## SrLi2O2 (space group I4_1/amd)
PBE0 results
theoretical VBM–CBM gap: 5.33 eV

## Al2S2Te (space group I4_1md)
DSH results
theoretical VBM–CBM gap: 3.99 eV